Simulation summary

PBEsol on HSE06 geometries gives C on Ge's site next to N on Ge's site in diamond-cubic Ge [Fd-3m] (at the measured lattice, charge 0, spin 1/2, about C3v symmetry, nucleus: Ge with 4 Ge at 2.45 Å, 5.78 Å from the atom with the most spin, mean of 3 alike) (remark: the isotropic part lacks core polarization) an isotropic ⁷³Ge hyperfine coupling a of -3.37 MHz and an axial ⁷³Ge hyperfine coupling b (A∥ = a + 2b) of -0.70 MHz.